First-principles data

r²SCAN+rVV10 gives Y₄Bi₃As [#65] a compression modulus of 65 GPa. r²SCAN+rVV10 shifted to the HSE06 gap predicts that C14H14O2S2 [P-1] has a refractive index in the long-wavelength limit of 1.85, an optical dielectric constant of 3.42, a 589 nm refractive index of 1.92, a Δn (long-wavelength limit) of 0.418, an optical birefringence at 589 nm of 0.522 and an Abbe number of 15. r²SCAN gives Ba₂Hg(BO₃)₂ [#12] a formation enthalpy of -2.49 eV per atom. r²SCAN+U gives Sr₃Ti₂VO₈ [#164] an EFG V_zz (Ti) of -6.11 ×10²¹ V/m², a quadrupole asymmetry parameter for titanium of 0.00, an abs(C_Q) for Ti of 36.5 MHz, a highest nuclear quadrupole resonance frequency of titanium of 7.82 MHz, an EFG V_zz (V) of -1.32 ×10²¹ V/m² and a quadrupole asymmetry parameter for vanadium of 0.00. r²SCAN predicts that Y₆Sc₂Al [#136] has a mean Bader charge on yttrium atoms of 0.75 e, a mean Bader charge on scandium atoms of -0.91 e and a mean Bader charge on aluminum atoms of -2.66 e. r²SCAN+rVV10 predicts that BaHfS₃ [#221] has a K/G of 1.73, a longitudinal wave speed c_L of 5.17 km s⁻¹, a transverse sound velocity of 2.95 km s⁻¹, an average sound velocity of 3.28 km s⁻¹, a Debye temperature T_D of 336 K and a minimum lattice thermal conductivity of 0.73 W/m-K. r²SCAN predicts that SrMg₆Cu₆ [#71] has a formation enthalpy of -0.04 eV per atom. r²SCAN gives Ca₂MgAu₆ [#164] a plasma energy ħω_p of 4.93 eV, a square root of the mean-square Fermi velocity of 7.29 ×10⁵ m/s, a ρλ of 16.4 ×10⁻¹⁶ Ω m², a minimum plasma frequency of 3.54 eV, a Drude plasma energy (maximum over directions) of 5.49 eV and a resistivity × MFP along the best axis of 13.9 ×10⁻¹⁶ Ω m². r²SCAN predicts that YRhIn [P-62m] has an absorption cross section per unit volume of a small sphere in water from 400 to 700 nm of 16 μm²/μm³ and an absorption cross section per unit volume of a small sphere in water from 700 to 1350 nm of 6.5 μm²/μm³. r²SCAN gives Ca₃Ni₂Sn₄ [#12] an absorption cross section per unit volume of a small sphere in water from 400 to 700 nm of 16 μm²/μm³ and an absorption cross section per unit volume of a small sphere in water from 700 to 1350 nm of 6.7 μm²/μm³. r²SCAN predicts that PrNdS₂F₂ [#99] has a formation enthalpy of -3.36 eV per atom. r²SCAN gives ScCo₆As₄ [#187] a maximum integrated spin magnetization within an atomic sphere of 1.04 μB.